Computed values

r²SCAN predicts that interstitial Re diffusion in Ti2CN (I41/amd, #141) (chemically ordered alloy) has a Bader charge of Re (at the transition state) of 0.63 e, a magnetic moment of Re (at the transition state) of 0 μB, a relaxation volume (at the transition state) of 27.7 Å³, a shortest Re-N distance (at the transition state) of 1.82 Å, a shortest Re-C distance (at the transition state) of 2.04 Å and a shortest Re-Ti distance (at the transition state) of 2.19 Å.
r²SCAN gives Re diffusing by the vacancy mechanism in IrSi (Pnma, #62) (substitutional on the Ir site, paired with an Ir vacancy, b < a < c setting) a Bader charge of Re (at the transition state) of -0.85 e, a magnetic moment of Re (at the transition state) of 0 μB, a relaxation volume (at the transition state) of 1.6 Å³, a shortest Re-Si distance (at the transition state) of 2.25 Å and a shortest Re-Ir distance (at the transition state) of 2.80 Å.